Simulation summary

ordered GaAs0.75P0.25 (P-43m), neutral H in an interstitial position (H(i)), 32-atom cell, from the pure elements | DFT (PBEsol) | formation energy 1.68 eV
MoP (P3m1), neutral antisite P on the Mo sublattice (P(Mo)), under +2.4% of biaxial strain in the (0001) plane, 36-atom cell, P-rich | MACE-MPA-0 (machine-learned potential) | formation energy 2.17 eV
HfZrTi2N4 (I-4m2), neutral Ti vacancy (site 1 of 2), 32-atom cell, from the pure elements | DFT (PBEsol) (remark: doubtful: it includes the strain energy of another functional's geometry) | formation energy 3.18 eV
ordered In0.75Ga0.25Te0.25Se0.75 (P3m1), neutral Se self-interstitial (Se(i)), 32-atom cell, from the pure elements | PBEsol+D3(BJ) (remark: doubtful: it includes the strain energy of another functional's geometry) | formation energy 1.24 eV